At the sX-LDA level, InMg7 [Fm-3m, cubic] shows a density of states within about 0.2 eV of the Fermi energy of 0.418 states/eV per atom.